r2SCAN with HSE06 band edges predicts that a B-for-Cd substitution in zinc blende CdS in F-43m (remark: a further charge may be stable; this method missed its lab check) has a q_max (stable charge states) of 1 e and a minimum stable charge state of 0.00 e.

DD-RSH-CAM predicts that As in an interstitial position in Ge4Se3S in P-1 (ordered phase of the alloy) (remark: a lower state may be missing; a charge may not be stable; a further charge may be stable; this method missed its lab check) has a q_max (stable charge states) of 3 e.

HSE gives an Au-for-Zn substitution in ZnInGaO4 in R3m a q_max (stable charge states) of 2 e and a minimum stable charge state of -1 e.

HSE predicts that Zn in an interstitial position in monoclinic ZrO2 in P21/c (remark: a further charge may be stable; a lower state may be missing; this method missed its lab check) has a q_max (stable charge states) of 2 e and a minimum stable charge state of 0.00 e.

DD-RSH-CAM gives an Y-for-Hf substitution in HfZrO4 in P-1 (ordered phase of the alloy) (remark: this method missed its lab check) a q_max (stable charge states) of 1 e and a minimum stable charge state of -1 e.

r2SCAN with HSE06 band edges gives Cl in an interstitial position in GaAl7N8 in Cm (ordered phase of the alloy) (remark: a lower state may be missing; a further charge may be stable) a q_max (stable charge states) of 1 e and a minimum stable charge state of -1 e.

DD-RSH-CAM predicts that Ni on Ga's site in α-Ga2O3 in R-3c (remark: the carriers may be the host's own; a charge may not be stable; a further charge may be stable; this method missed its lab check) has a q_max (stable charge states) of 3 e.

HSE gives a Se-for-Si substitution in B20 RuSi (remark: a further charge may be stable; this method missed its lab check) a q_max (stable charge states) of 2 e and a minimum stable charge state of 0.00 e.

HSE predicts that a Hf-for-C substitution in 4H-SiC (Wyckoff 2b site, 4-fold coordinated by Si, mean neighbour distance 1.88 Å) (remark: a charge may not be stable) has a q_max (stable charge states) of 3 e.

r2SCAN+rVV10 with HSE06 band edges predicts that a Zn-for-In substitution in InP (remark: this method missed its lab check) has a q_max (stable charge states) of 0.00 e and a minimum stable charge state of -1 e.

DD-RSH-CAM gives Ti on B's site in h-BN in P63/mmc (remark: this method missed its lab check) a q_max (stable charge states) of 1 e.

r2SCAN with HSE06 band edges gives P in an interstitial position in YAG (Y3Al5O12) (remark: a lower state may be missing) a q_max (stable charge states) of 5 e.

DD-RSH-CAM predicts that an As-for-Dy substitution in Dy2O3 in Ia-3 (Wyckoff 8a site, 6-fold coordinated by O, mean neighbour distance 2.28 Å) has a q_max (stable charge states) of 2 e and a minimum stable charge state of -2 e.

r2SCAN with HSE06 band edges predicts that a Sn-for-Al substitution in ScAl7N8 in Cm (ordered-alloy cell, site 2a, N coordination number 4, mean interatomic distance to these N atoms 1.91 Å) (remark: this method missed its lab check) has a q_max (stable charge states) of 1 e.

r2SCAN+rVV10 with HSE06 band edges gives Si in an interstitial position in In3AlAs4 in P-43m (ordered phase of the alloy) (remark: a charge may not be stable; a lower state may be missing; the guest may have taken a host atom's site; a further charge may be stable) a q_max (stable charge states) of 4 e.

r2SCAN with HSE06 band edges gives a S-for-O substitution in low quartz (SiO2) a q_max (stable charge states) of 1 e.